HISS gives clinopyroxene ScNaGe2O6 a calculated min. direct gap of 6.766 eV.
HSE06 gives Rb2PdO2 (Cmc21) a calculated min. direct gap of 3.074 eV.
LDA predicts that the (010) surface plane of orthorhombic GaIn2Sb3 (Imm2) (13.5-Å-thick slab) has a calculated min. direct gap of 0.290 eV.
N12-SX gives rhombohedral Bi2CdK4 (R-3m) a calculated min. direct gap of 0.903 eV.
HSE06 predicts that the (010) surface plane of monoclinic Ag2Te3S (Cc) (18.1-Å-thick slab) has a calculated min. direct gap of 0.731 eV.
HSE06 gives the (110) surface plane of tetragonal HfS (I41md) (13.1-Å-thick slab) a calculated min. direct gap of 0.495 eV.
HSE06 gives the (100) surface plane of tetragonal Hg3BeTe4 (I-42m) (12.6-Å-thick slab) (remark: doubtful: the cells may differ in a second way, such as a distortion that only some of them made, so their differences needn't come from the stated change) a calculated min. direct gap of 1.711 eV.
HISS+SOC predicts that rhombohedral GaInP2 (R-3m) has a calculated min. direct gap of 0.894 eV. As measured, Ga0.5In0.5P (alloy, F-43m) has a band gap of 1.85 eV (direct).
evGW0@r²SCAN gives cubic Mg8SiSn3 (Pm-3m) a calculated min. direct gap of 0.376 eV.
r2SCAN predicts that the (11-20) surface of MgPb2SSe2 (P3m1) (10.2 Å film) has a calculated min. direct gap of 1.778 eV.
HSEsol gives the (110) surface plane of monoclinic Bi3CuO6 (P2/m) (12.6-Å-thick slab) a calculated min. direct gap of 1.431 eV.
r2SCAN gives the (110) surface plane of D4 AgSbTe2 (6.0-Å-thick slab) a calculated min. direct gap of 0.866 eV.